First-principles data

Formula & Space group & Theory & Bulk modulus K [GPa] \\
\hline
LiTi$_{3}$O$_{6}$ & C2/m & r²SCAN & 167 \\
MgCd2Te3 & Imm2 & r2SCAN+rVV10 & 41 \\